Simulation summary

HSE06 on r2SCAN geometries run on InGaZnO4 (amorphous, low density, 5.53 g/cm³), Ga atom (bonded to 4 O; 3.93 Å from the defect) at an O vacancy holding one H (charge -1; as H on metal; the missing O was bonded to 3 In and 1 Ga; nearest metals Zn at 1.4 Å, In at 1.8 Å, In at 2.3 Å, Ga at 3.0 Å and Ga at 3.5 Å) (remark: such values missed their lab check; a learned potential made the glass; metals trap two of the electrons, and in HSE06 such forms are almost never as stable as charge +1; includes a lasting rearrangement of the glass) finished: ⁷¹Ga NMR quadrupolar coupling parameter C_Q = 19.7 MHz
LAK on r2SCAN geometries run on Ga2O3 in the amorphous phase, Ga atom (with a share of the trapped electrons; neighbours O at 1.89, 1.98, 2.03 and 2.04 Å; nearest metal Ga at 2.45 Å; 1.5 Å from the defect) at an O vacancy (charge 0; the missing O was bonded to 3 Ga; nearest metals Ga at 1.4 Å, Ga at 1.5 Å, Ga at 2.3 Å, Ga at 3.2 Å and Ga at 3.6 Å) (remark: such values missed their lab check; a learned potential made the glass) finished: ⁷¹Ga NMR quadrupolar coupling parameter C_Q = -24.9 MHz, asymmetry parameter η of the electric field gradient tensor = 0.73
HSE06 on r2SCAN geometries run on amorphous mixed oxide of indium, gallium and zinc in the atomic proportions 1:3:2, Ga atom (bonded to 4 O; 3.93 Å from the defect) at interstitial H (charge -1; as H on metal; nearest metals Zn at 1.8 Å, In at 1.8 Å, Ga at 2.6 Å, Zn at 2.9 Å and Zn at 3.0 Å) (remark: such values missed their lab check; a learned potential made the glass; usually not the lowest form at this charge; the sign means little, as η is near 1) finished: ⁷¹Ga NMR quadrupolar coupling parameter C_Q = 9.6 MHz
LAK on r2SCAN geometries run on amorphous Ga-Zn oxide (Ga:Zn = 2:1), Ga atom (with a share of the trapped electrons; neighbours O at 1.85, 1.88 and 1.93 Å; nearest metal Ga at 2.64 Å; 1.61 Å from the defect) at an O vacancy (charge 0; the missing O was bonded to 3 Ga; nearest metals Ga at 1.4 Å, Ga at 1.6 Å, Ga at 2.3 Å, Zn at 3.2 Å and Ga at 3.3 Å) (remark: such values missed their lab check; a learned potential made the glass) finished: ⁷¹Ga NMR quadrupolar coupling parameter C_Q = -20.0 MHz, asymmetry parameter η of the electric field gradient tensor = 0.38